Simulation summary

Within r2SCAN-D4/SMD//B3LYP-D4, the aqueous oxidation of the Ge-Si bond of GeH(OH)2-SiH3 (a cluster model of SiGe) by H2O2 with HCl (3 further explicit waters, etchant at 1 mol/L, its parts already together, multistep oxidation) (remark: this method missed its lab check) is found to have a Gibbs energy of the product complex relative to the separated reactants (25 °C) of -451.3 kJ/mol. Within LC-ωPBE-D3(BJ)/SMD//B3LYP-D4, the aqueous cleavage of the Zn-O bond of Zn(OH)(H2O)2-OGa(OH)2(H2O) (a cluster model of an oxide of In, Ga, Zn or Sn, such as IGZO or ITO) by acid hydrolysis with H3O⁺ (3 further explicit waters, etchant at 1 mol/L, hydrolysis) (remark: this method missed its lab check; includes the metal's uptake of water; the metal may hold too few waters; forms with a further bridge, which can be much lower, were left out) is found to have a Gibbs energy of the product complex relative to the separated reactants (25 °C) of -33.4 kJ/mol. the aqueous cleavage of the Si-Si bond of Si(NH2)3-SiH3 (a cluster model of silicon-rich nitride) by water (associative pathway in pure water, 3 extra explicit H2O) was studied in LC-ωPBE-D3(BJ)/SMD//B3LYP-D4 (remark: this method missed its lab check), where its Gibbs energy of the product complex relative to the separated reactants (25 °C) equals -120.1 kJ/mol. water attack on cluster-modeled SiO₂ (SiF₃-OSiH₃) with Si-O bond rupture in aqueous solution (no additional explicit H2O molecules, 1 mol/L etchant, associative route) was studied in ωB97M-V/SMD//B3LYP-D4 (remark: this method missed its lab check), where its Gibbs energy of the product complex relative to the separated reactants (25 °C) equals 21.3 kJ/mol. the aqueous cleavage of the Al-O bond of Al(OH)F(H2O)-OAl(OH)2(H2O) (a cluster model of Al2O3) by H2O2 (keeping its O-O bond) (3 further explicit waters, etchant at 1 mol/L, a path on which the metal first binds the new group) was studied in ωB97M-V/C-PCM//B3LYP-D4 (remark: this method missed its lab check; includes the metal's uptake of water; the metal may hold too few waters; forms with a further bridge, which can be much lower, were left out), where its Gibbs energy of the product complex relative to the separated reactants (25 °C) equals -16.4 kJ/mol. Within ωB97M-V/SMD//B3LYP-D4, the aqueous cleavage of the Si-Si bond of SiH(OSiH3)(SiH3)-SiH3 (a cluster model of silicon's native oxide) by HF2⁻ with NH4⁺ (associative route in 1 M pre-associated etchant with 3 extra explicit solvent waters) (remark: this method missed its lab check) is found to have a Gibbs energy of the product complex relative to the separated reactants (25 °C) of -102.0 kJ/mol. Within ωB97M-V/SMD//B3LYP-D4, aqueous-phase scission of the silicon–oxygen bond in Si(OSiH₃)F₂-OSiH₃ (a molecular model for SiO₂) by the F⁻ ion (2 additional explicit H₂O, etchant at 1 mol L⁻¹, associative reaction path) (remark: this method missed its lab check) is found to have a Gibbs energy of the product complex relative to the separated reactants (25 °C) of -17.6 kJ/mol. aqueous Mo-O scission with HF as the etching species (MoO₂(OH)-OMoO₂OH cluster for MoO₃) (6 added explicit waters, c(etchant) = 1 mol/L, via initial addition of the new group to the metal) was studied in PBE0-D3(BJ)/SMD//B3LYP-D4 (remark: this method missed its lab check; includes the metal's uptake of water; the metal may hold too few waters; forms with a further bridge, which can be much lower, were left out), where its Gibbs energy of the product complex relative to the separated reactants (25 °C) equals 17.5 kJ/mol. the aqueous cleavage of the Si-O bond of Si(OH)3-OB(OH)3⁻ (a cluster model of borosilicate glass) by two HF (associative route in 1 M pre-associated etchant with 3 extra explicit solvent waters) was studied in LC-ωPBE-D3(BJ)/SMD//B3LYP-D4 (remark: this method missed its lab check), where its Gibbs energy of the product complex relative to the separated reactants (25 °C) equals -14.9 kJ/mol. the aqueous cleavage of the Si-O bond of SiF3-OSiH3 (a cluster model of SiO2) by HF (4 further explicit waters, etchant at 1 mol/L, associative path) was studied in LC-ωPBE-D3(BJ)/SMD//B3LYP-D4 (remark: this method missed its lab check), where its Gibbs energy of the product complex relative to the separated reactants (25 °C) equals -2.3 kJ/mol. Within PBE0-D3(BJ)/SMD//B3LYP-D4, the aqueous cleavage of the Si-O bond of Si(OH)3-OSO2OH (a cluster model of SiO2 in sulfuric acid) by HO2⁻ (keeping its O-O bond) (3 additional explicit H₂O, etchant at 1 mol L⁻¹, associative reaction path) (remark: this method missed its lab check) is found to have a Gibbs energy of the product complex relative to the separated reactants (25 °C) of -125.6 kJ/mol. Within ωB97M-V/SMD//B3LYP-D4, the aqueous HF/acetic acid etch step that breaks the Si-O bond of the SiO₂ model cluster Si(OSiH₃)F₂-OSiH₃ (associative route in 1 M pre-associated etchant with 3 extra explicit solvent waters) (remark: this method missed its lab check) is found to have a Gibbs energy of the product complex relative to the separated reactants (25 °C) of 23.1 kJ/mol. the reaction of Si(OH)₃-OH with H₃PO₄ in water that breaks the Si-O bond (6 additional explicit H₂O, etchant at 1 mol L⁻¹, associative reaction path) was studied in PBE0-D3(BJ)/SMD//B3LYP-D4 (remark: this method missed its lab check), where its Gibbs energy of the product complex relative to the separated reactants (25 °C) equals 10.8 kJ/mol. Within LC-ωPBE-D3(BJ)/SMD//B3LYP-D4, SiCN etching by aqueous HF₂⁻ plus NH₄⁺ (cluster Si(CH₃)(NH₂)₂-NHSiH₃, Si-N bond broken) (associative route in 1 M pre-associated etchant with 3 extra explicit solvent waters) (remark: this method missed its lab check) is found to have a Gibbs energy of the product complex relative to the separated reactants (25 °C) of -40.5 kJ/mol. the aqueous cleavage of the Si-O bond of Si(CH=CH2)(OH)2-OSiH3 (a cluster model of a low-k film or a silane's monolayer) by water (helped by H3PO4) (3 additional explicit H₂O, etchant at 1 mol L⁻¹, associative reaction path) was studied in ωB97M-V/C-PCM//B3LYP-D4 (remark: this method missed its lab check), where its Gibbs energy of the product complex relative to the separated reactants (25 °C) equals 30.8 kJ/mol. aqueous-phase Si–H bond breaking induced by OH⁻ in the SiH(GeH₃)(OH)–H cluster representing SiGe (3 additional explicit H₂O, etchant at 1 mol L⁻¹, associative reaction path) was studied in LC-ωPBE-D3(BJ)/SMD//B3LYP-D4 (remark: this method missed its lab check), where its Gibbs energy of the product complex relative to the separated reactants (25 °C) equals -79.1 kJ/mol.